| Formula | Case | Theory | Remark | Disproportionation energy U_eff for 2 D^q → D^(q+1) + D^(q−1), q = +2 [eV] |
|---|---|---|---|---|
| V_N near the SiO2/GaN(1-100) interface | in the GaN, 0.5 Å away from interface 1, site bonded to 3 gallium and 1 silicon atoms | DFT-r2SCAN | one site in one model; the defect moves or rebonds away from this site; includes a wider rearrangement of the stack; the same calculation in HSE06 missed its lab check | -0.56 |